| formula | symmetry | method | magnetization M [μB/atom] |
|---|---|---|---|
| BaGe3 | P63/mmc | DFT (r2SCAN) | 0.00 |
| double perovskite Ba₂CdWO₆ | - | hybrid DFT (HSE06) | 0.00 |